| formula | space group | case | functional | result | experiment |
|---|---|---|---|---|---|
| Au3Eu3Sb4 | I-43d, no. 220 | - | PBE+U | volume 28 Å³ per atom | - |
| ordered Sc0.5In0.5N | P4/mmm, no. 123 | under uniaxial strain of +1.2% in the [110] direction | DFT (LDA) | energy relative to the unstrained cell 1.516 meV/atom; uniaxial stress, positive in tension 3.294 GPa | - |
| PtGdCaSi3 | Fmmm, no. 69 | - | PBE+U | lattice constant a 8.207 Å; lattice constant b 8.385 Å; lattice constant c 14.18 Å | - |
| Al2Ti5C3 MAX phase | - | (10-10) in-plane biaxial strain of -1% | DFT-PBEsol | volume 13 Å³ per atom | - |
| Ca5Ge3H | I4/mcm, no. 140 | - | PBE+D3(BJ) | volume 24 Å³ per atom | - |
| ordered In0.5Ga0.5Se0.75Te0.25 | - | free-standing 2D crystal, under an in-plane biaxial strain of +1.5% | WC | calculated band gap 1.2 eV | - |
| rhombohedral LN | R3c, no. 161 | - | PET-OMAD-S (machine-learned potential) | bulk modulus 111 GPa | bulk modulus = 112 GPa |
| MgCdHg3S5 | Imm2 | - | PET-OMat-S (machine-learned potential) | formation energy -0.5 eV per atom | - |
| zirconium orthosilicate (ZrSiO4) | Cmmm, no. 65 | at the lattice parameters of TiSiO4 | HSE03 | calculated smallest direct gap 2.592 eV | - |
| HfTiCo3GeSi3 | Pm | +2.25% shear strain between [010] and [001] | DFT-PBE | mean distance to the nearest neighbour 2.390 Å; shortest distance from Hf to its first shell of neighbours 2.652 Å; longest distance from Hf to its first shell of neighbours 3.188 Å | - |
| Ga4NAs3 | R3m, no. 160 | - | CHGNet 0.3.0 (machine-learned potential) | volume 20 Å³ per atom | - |
| GaNi6Si | P4/mmm, no. 123 | uniaxially strained by +2% along [110], zero transverse strain | DFT (r2SCAN) | density of states within about 0.2 eV of the Fermi level 0.907 states/eV per atom | - |
| AlGaInP3 | Imm2, no. 44 | (001) in-plane biaxial strain of -1.5% | PBE+D3(BJ) | electron effective mass 0.13 electron masses | - |
| YSiGeNbSe8 | I-4m2 | - | MACE-MPA-0 (machine-learned potential) | lowest optical phonon at the zone centre (negative if imaginary) -44.09 cm⁻¹ | - |
| vacancy-ordered double perovskite potassium bromoplatinate | Fm-3m, no. 225 | (001) in-plane biaxial strain of -1.5% | HSE06@PBE | calculated smallest direct gap 1.710 eV | - |
| TaNb3Mo2C3 | P3m1 | - | DFT-PBE | volume 14 Å³ per atom | - |